## gaseous MoCp(NH2)⁺, quartet, cation of: amido(cyclopentadienyl)molybdenum
ωB97X-D3(BJ) results
distance from the Mo centre to the nearest ligand C atom: 2.254 angstrom
longest Mo–C distance from the central atom to a ligand: 2.369 angstrom
distance between the molybdenum and nitrogen atoms: 1.919 angstrom
Cp(centroid)–Mo–N: 155 degrees

## gaseous Mo(PhEt)(CO)⁻, doublet, anion of: carbonyl(ethylbenzene)molybdenum
ωB97X-D3(BJ) results
distance from the Mo centre to the nearest ligand C atom: 1.966 angstrom
longest Mo–C distance from the central atom to a ligand: 2.272 angstrom
C-Mo-PhEt angle: 141 degrees

## gaseous Mo(CO)2(CNMe), name: dicarbonyl(methyl isocyanide)molybdenum
ωB97X-D3(BJ) results
distance from the Mo centre to the nearest ligand C atom: 1.893 angstrom
longest Mo–C distance from the central atom to a ligand: 1.962 angstrom
θ_min(C–Mo–C): 86 degrees
maximum C-Mo-C angle: 87 degrees

## gaseous MoCpF⁻, doublet, anion of: (cyclopentadienyl)fluoromolybdenum
ωB97X-D3(BJ) results
distance from the Mo centre to the nearest ligand C atom: 2.180 angstrom
longest Mo–C distance from the central atom to a ligand: 2.332 angstrom
distance between the molybdenum and fluorine atoms: 1.953 angstrom
Cp(centroid)–Mo–F: 174 degrees